DFT results

When ZrPdSi2 (Pmn21) is calculated with r²SCAN+rVV10 (remark: doubtful: it includes the strain energy of another functional's geometry), the formation energy per atom is -0.66 eV per atom.
When Ga4Al2P5As (Cm) (+1% biaxial strain in the (001) plane) is calculated with DFT (PBEsol), the reciprocal of the direction-averaged inverse hole effective mass is 0.285 m₀, the energy difference ΔE with respect to the unstrained lattice is 1.824 meV/atom and the mean in-plane stress σ$_{∥}$ (positive = tensile) is 1.487 GPa.
When Co3 Mn1 Ni1 (R3m) is calculated with PET-OMat-S (machine-learned potential), the C$_{44}$ is 86.65 GPa, the Hill-averaged Poisson ratio is 0.214, the aggregate compressional wave velocity V$_{P}$ is 5.505 km/s, the transverse wave speed c$_{T}$ in a polycrystalline solid is 3.321 km/s and the θ$_{D}$ from the mean sound velocity is 493.9 K.
We ran DFT (LDA) on In2B2N3As (R3m) (at 1 GPa) and found that its D(E) averaged from about 0.2 eV below to about 0.2 eV above E$_{F}$ is 0.187 states/eV per atom.
We ran MACE-MPA-0 (machine-learned potential) on a sheet of HfSSe (+3.2% uniaxial strain along a shortest lattice vector) and found that its energy difference ΔE with respect to the unstrained lattice is 8.284 meV/atom and its uniaxial stress (tension positive) is 2.023 N/m.
When BaCaTi2O6 (Fm-3m) (+1.5% biaxial strain in the (111) plane) is calculated with DFT (PBEsol), the calculated E$_{g}$^dir is 1.707 eV.
When Cu3 Ni5 Sn4 (P3m1) is calculated with DFT (PBEsol), the density ρ is 9.526 g/cm3, the average nearest-neighbor distance is 2.547 angstrom, the cell length a is 4.256 angstrom, the c is 10.66 angstrom and the mean Sn-site bond distance (CN = 14) is 2.836 angstrom.
We ran DFT (PBEsol) on Ag1 Au2 Sn1 (Pmm2) (with the lattice vectors of AgCu$_{2}$Sn) and found that its average nearest-neighbor distance is 2.731 angstrom and its mean Au-site bond distance (CN = 12) is 2.795 angstrom.
When NiPd2Zn (P4/mmm) is calculated with DFT (PBE) (remark: doubtful), the maximum spin magnetic moment on a single atom is 0.291 μ_B.
We ran LDA (VWN) on 2H-WS2 (P63/mmc) (-1.5% biaxial strain in the (0001) plane) and found that its electron effective mass is 0.51 m₀.
When Ge1 N4 Si1 Zn2 (Pc) ((010) biaxial strain, ε = +3%) is calculated with HSE06@PBE, the calculated band gap is 3.69 eV.
When Ag1 Fe1 Ge4 (I4/mcm) is calculated with DFT (PBE), the calculated k-mesh bandgap (can be wider than the actual bandgap, values under 0.1 eV given as 0) is 0.00 eV.